First-principles data

formula & space group & system & measured & theory & remark & net magnetic moment μ [Bohr magnetons per atom] \\
\hline
CrIr5 & P-62m & (10-10) surface, 4.1 Å film & - & PBEsol+SOC & - & 0.31 \\
Fe₄Al₃ intermetallic & - & (001) slab, ~10 Å thick ({100} of the parent cubic lattice), outermost Al replaced by Si & - & PBEsol & - & 1.21 \\
Ca4CoNiO6 & C2/m & - & - & PBEsol & - & 0.16 \\
CoRu3Ag6Cu6 & Pm & - & - & HSE06 & - & 0.39 \\
Fe2Co5Si & Pbam & (100) surface, 7.2 Å film & - & PBEsol & - & 1.46 \\
CoPd & - & (10-10) film, about 9 Å thick ({211} on the underlying cubic axes), with Ir for the outermost Pd & - & HSE06 & - & 1.25 \\
V₃Ru₂Fe₂ intermetallic & - & (0001) slab, roughly 12 angstroms thick, using the ordered phase's crystallographic axes & - & r2SCAN & doubtful & 0.45 \\
W4Mn & I4/m & (100) surface, 6.9 Å film & - & PBEsol & - & 0.00 \\
KGdPdO3 & C2/m & (100) surface, 6.3 Å film & - & PBEsol & - & 1.17 \\
Co3Ni8 & C2/m & (100) surface, 3.8 Å film & - & LDA (VWN) & - & 1.01 \\
Mn2AlB2 MAB phase & Cmmm & - & - & PBEsol+SOC & - & 0.14 \\
lithium iron oxide LiFeO₃ & Pnna, orthorhombic & (100) facet, t_film = 9.5 Å & - & PBEsol & not the ground state & 0.50 \\
AgEuFSe & - & (101) slab, ~11 Å thick & - & r2SCAN & - & 1.75 \\
CoNi₃ intermetallic & P-6m2, hexagonal & (11-20) facet, t_film = 4.9 Å & - & HSE06 & doubtful: the cells may be in different spin or electronic states, so their differences needn't come from the stated change & 1.16 \\
CrI3 & R-3 & - & saturation moment per atom 0.775 μB (BiI3 type) & MVS & - & 0.75 \\
MnFeCoPd intermetallic & P4mm, tetragonal & - & - & HSE06 & - & 2.24 \\
FeNi₅ intermetallic & P4/mmm, tetragonal & - & - & HSE06 & - & 1.14 \\
L21 Ag₂InTm & - & - & - & MS1 & - & 0.41 \\
calcium manganese phosphide Ca₅MnP₄ & Cm, monoclinic & (010) facet, t_film = 8.1 Å & - & HSE12s & not the ground state & 0.40 \\
Co₃Pt₅ intermetallic & P4/mmm, tetragonal & (110) facet, t_film = 7.6 Å & - & HSEsol & doubtful: the cells may be in different spin or electronic states, so their differences needn't come from the stated change & 1.10 \\
CoAgCu & C2/m & (100) surface, 11.9 Å film & - & PBEsol & - & 0.57 \\
ScAu & - & (110) film, about 14 Å thick, with Ti for the outermost Sc & - & optB88-vdW & - & 0.32 \\
TiCrMnAl intermetallic & F-43m, cubic & (110) facet, t_film = 8.4 Å & - & r2SCAN & doubtful & 1.21 \\
aluminum iron nickel carbide AlFeNi₂C & P4/mmm, tetragonal & - & - & r2SCAN & - & 0.32 \\
Fe₃Al₂ intermetallic & Fdd2, orthorhombic & - & - & HSE06 & - & 1.52 \\
AsFe₂Ni₁₀P & I4/mmm, tetragonal & - & - & PBEsol & - & 0.68 \\
Co₆AgIrAl₈ intermetallic & Pm-3m, cubic & - & - & r2SCAN & doubtful & 0.18 \\
Rh₄Co₆NiRu intermetallic & P-1, triclinic & - & - & HSE12s & doubtful: the cell isn't fully relaxed & 1.80 \\
Fe₃Ga₂ intermetallic & R-3m, rhombohedral & (10-11) facet, t_film = 13.5 Å & - & r2SCAN & - & 1.49 \\
ClNdTe & P4/nmm, tetragonal & - & - & r2SCAN & - & 1.00 \\
potassium manganese vanadium fluoride KMnVF₆ & P312, trigonal & (11-20) facet, t_film = 10.9 Å & - & HISS & - & 0.78 \\
Co₂Pt₂Ni₃ intermetallic & R3m, rhombohedral & (11-20) facet, t_film = 5.2 Å & - & r2SCAN & - & 1.03 \\